[PBEsol on rescaled r2SCAN geometries] Mo (space group Im-3m), cleavage through a sheet of Ru on Mo sites in the (100) plane, 2.52 Ru per nm² or 1 per 4 primitive cells of the plane, neutral cell, cut between atomic planes 1.58 Å apart (remark: not checked against measurements; may be of another magnetic state): change in work of separation per Ru solute atom vs. the undoped crystal, without surface relaxation = -1.12 eV, maximum traction under rigid separation (estimated at the r2SCAN peak-traction opening) = 40.2 GPa, relative change in cohesive strength vs. the pure crystal (estimated at the r2SCAN peak-stress separation) = -4.8 %
[PBEsol on rescaled r2SCAN geometries] Cu (space group Fm-3m, no. 225), (111) cleavage with Ru replacing Cu atoms at the fracture plane, ruthenium sheet concentration 9.04/nm², equivalent to 1 in every 2 primitive planar cells, neutral supercell, split at an interlayer distance of 2.06 Å (remark: not checked against measurements): change in work of separation per Ru solute atom vs. the undoped crystal, without surface relaxation = 0.27 eV, maximum traction under rigid separation (estimated at the r2SCAN peak-traction opening) = 27.2 GPa, relative change in cohesive strength vs. the pure crystal (estimated at the r2SCAN peak-stress separation) = 15.3 %